Calculated properties

| crystal | theory | total energy with respect to the P31c structure [meV per atom] |
|---|---|---|
| gamma-trisilicon tetranitride | GGA-PBEsol | 77.68 |